First-principles data

[r2SCAN+D4] GaNbOCl5 (P-1): crystallographic density D_x = 2.70 g/cc
[r²SCAN] Ba2S3 (I41md): crystallographic density D_x = 4.22 g/cc, formation energy ΔE_cp relative to the most competing phases = 49 meV/atom, cohesive energy (E_coh) = 4.51 eV/atom [experiment: density 4.13 g/cm³ (single crystal, X-ray density, X-ray diffraction)]
[r²SCAN] LaLu5Pd4 (P4/mmm): crystallographic density D_x = 10.57 g/cc, formation energy ΔE_cp relative to the most competing phases = 31 meV/atom, cohesive energy (E_coh) = 4.93 eV/atom, N(E_F) = 0.70 per eV per atom
[r2SCAN+rVV10] Cs2CrSnBr6 (P4/mmm): crystallographic density D_x = 4.50 g/cc, formation energy ΔE_cp relative to the most competing phases = 41 meV/atom, cohesive energy (E_coh) = 3.16 eV/atom, N(E_F) = 0.17 per eV per atom
[r2SCAN+rVV10] Hg2GeSe4 (I-42m): crystallographic density D_x = 6.73 g/cc, formation energy ΔE_cp relative to the most competing phases = 20 meV/atom, cohesive energy (E_coh) = 2.60 eV/atom [experiment: Hg2GeSe4 (low-temperature tetragonal, I-4): density 7.241 g/cm³ (150 K, calculated from lattice parameters, X-ray)]
[r2SCAN+rVV10] Y5Ir3 (P6_3/mcm): crystallographic density D_x = 9.19 g/cc, formation energy ΔE_cp relative to the most competing phases = 46 meV/atom, cohesive energy (E_coh) = 6.32 eV/atom, N(E_F) = 0.61 per eV per atom
[r²SCAN] SrNi2Si2 (I4/mmm): crystallographic density D_x = 5.19 g/cc, formation energy ΔE_cp relative to the most competing phases = 23 meV/atom, cohesive energy (E_coh) = 4.65 eV/atom, N(E_F) = 0.57 per eV per atom
[r2SCAN+rVV10] BaCuP (P6_3/mmc): crystallographic density D_x = 5.59 g/cc, cohesive energy (E_coh) = 4.20 eV/atom, N(E_F) = 0.09 per eV per atom
[r²SCAN] Li2PtGa (P4_2/mmc): crystallographic density D_x = 8.45 g/cc, cohesive energy (E_coh) = 3.60 eV/atom, N(E_F) = 0.274 per eV per atom
[optB86b-vdW] ZnGe2P2Se2 (Pm): crystallographic density D_x = 4.53 g/cc, formation energy ΔE_cp relative to the most competing phases = 133 meV/atom
[r²SCAN] CaBN (I4/mmm): crystallographic density D_x = 2.58 g/cc, cohesive energy (E_coh) = 5.38 eV/atom, N(E_F) = 0.224 per eV per atom
[r²SCAN] ThHfN2 (R-3m): crystallographic density D_x = 12.95 g/cc, formation energy ΔE_cp relative to the most competing phases = 22 meV/atom, cohesive energy (E_coh) = 7.27 eV/atom, N(E_F) = 0.26 per eV per atom